Simulation summary

We ran DFT-r2SCAN on substitutional N at the O site in a-InGaZnO with In:Ga:Zn = 4:1:1 (O site with bonds of 1.98 Å to Ga, 2.05 Å to Zn, and 2.11 and 2.21 Å to In before substitution) (remark: a learned potential made the glass; not checked against measurements, and a related check on crystals missed; one site in one model; may include the glass's own relaxation; includes a lasting rearrangement of the glass) and found that its (−/+) transition level above the valence band is 0.83 eV.
We ran DD-RSH-CAM on As at the Al position in aluminum nitride (AlN) and found that its (0/2+) transition level above the valence band is 3.95 eV, its (0/2+) transition level below the conduction band is 2.45 eV, its (2−/0) transition level above the valence band is 5.18 eV and its (2−/0) transition level below the conduction band is 1.22 eV.